Calculated properties

[PBEsol] B6NP4As (P3m1, No. 156), at 10 GPa (remark: doubtful: the gap is so narrow that the bands may be inverted): mean electron mass = 0.30 electron masses